{"formula": "triclinic H3Sn2PCO3Cl2", "sg": "P-1, no. 2", "case": "Si substituting for P (SiP), 1 in 4", "xc": "rVV10", "net spin magnetic moment per cell [μB]": 1, "max. atomic spin moment m_s [μB]": 0.150}
{"formula": "monoclinic TiVN", "sg": "P21/c, no. 14", "case": "(1 0 0) surface, 10.0 Å film", "xc": "LDA", "E_vac − E_F [eV]": 3.3}
{"formula": "tetragonal K2MnCl4Br2", "sg": "I4/mmm, no. 139", "case": "Re substituting for Mn (ReMn), 1 in 4", "xc": "evGW0@r2SCAN", "calculated energy gap between occupied and unoccupied states [eV]": 2.648}
{"formula": "TeSeF", "sg": "P-1", "xc": "rVV10", "a-axis lattice constant [angstrom]": 3.747, "b [angstrom]": 6.056, "length of lattice vector c [angstrom]": 6.862}
{"formula": "orthorhombic CuPbAsS3", "sg": "Pmn21, no. 31", "case": "neutral As-on-S antisite defect (AsS) (site 4 of 4), 24-atom cell", "xc": "B3LYP", "calculated max. energy gap near E_F [eV]": 0.857, "calculated energy gap between occupied and unoccupied states [eV]": 0.855, "net spin magnetic moment per cell [μB]": 1, "max. atomic spin moment m_s [μB]": 0.290, "experiment": "undoped CuPbAsS3 (orthorhombic, Pmn21): band gap 1.31 eV"}
{"formula": "rhombohedral FrK2Au3Bi2", "sg": "R-3m, no. 166", "xc": "DD-r2SCANH", "calculated band-gap energy [eV]": 1.5}
{"formula": "tetragonal Gd2Au2Sn", "sg": "P4/mbm, no. 127", "case": "(1 0 0) surface, 3.9 Å film", "xc": "r²SCAN", "net magnetic moment μ [μ_B/atom]": 3.0}
{"formula": "tetragonal MgNb2Ir2", "sg": "P4/mbm, no. 127", "case": "(1 0 0) surface, 3.8 Å film", "xc": "GGA-PBEsol", "calculated band-gap energy [eV]": 0.0}
{"formula": "MgYPt2", "sg": "P4/mmm", "case": "(110) surface, 9.8 Å film", "xc": "HSE12+SOC", "remark": "doubtful: it includes the strain energy of another functional's geometry", "surface energy per unit area [J m⁻²]": 1.1}
{"formula": "MnFe3Se4", "sg": "P-42m", "case": "P substituting for Se, 1 in 16", "xc": "HSE06", "DOS within ~0.4 eV of E_F [states/eV per atom]": 0.005, "net spin magnetic moment per cell [μB]": 3, "max. atomic spin moment m_s [μB]": 3.779}
{"formula": "Mg5Pt2", "sg": "C2/c", "case": "(001) surface, 3.7 Å film", "xc": "HSE06", "remark": "doubtful", "DOS within ~0.2 eV of E_F [states/eV per atom]": 0.389}
{"formula": "orthorhombic LaCoC2", "sg": "Amm2, no. 38", "case": "Ni substituting for Co (NiCo), 1 in 8", "xc": "r²SCAN", "DOS within ~0.4 eV of E_F [states/eV per atom]": 0.352}
{"formula": "monoclinic In6NPAs4", "sg": "Pm, no. 6", "case": "Se substituting for As (SeAs) (site 2 of 4), 1 in 8", "xc": "optB88-vdW", "remark": "doubtful: it includes the strain energy of another functional's geometry", "substitution energy [eV]": -0.5}
{"formula": "cubic RaCaScSbO6", "sg": "F-43m, no. 216", "xc": "LDA", "remark": "doubtful: it includes the strain energy of another functional's geometry", "ΔE_mix vs. Fm-3m Ra2ScSbO6 and Fm-3m Ca2ScSbO6 [meV per atom]": 22.70}
{"formula": "triclinic ferric orthophosphate (FePO4)", "sg": "P-1, no. 2", "case": "neutral Fe vacancy (VFe), 36-atom cell", "xc": "r²SCAN", "remark": "doubtful", "average outward displacement of the defect's nearest neighbors [angstrom]": 0.019, "largest displacement magnitude among host-lattice atoms [angstrom]": 0.344}
{"formula": "Ruddlesden-Popper Ba2SnO4", "sg": "I4/mmm", "case": "C substituting for O (next to 1 Sn), 12.5% C", "xc": "HSE06", "calculated max. energy gap near E_F [eV]": 1.710, "calculated energy gap between occupied and unoccupied states [eV]": 1.710, "net spin magnetic moment per cell [μB]": 2, "max. atomic spin moment m_s [μB]": 1.210}